1. Cs2MnH5F (I4mm): revPBE (remark: doubtful: it includes the strain energy of another functional's geometry) mixing enthalpy with respect to Fm$\bar{3}$m Cs$_{2}$MnF$_{6}$ and Fm$\bar{3}$m Cs$_{2}$MnH$_{6}$ -19.10 meV atom⁻¹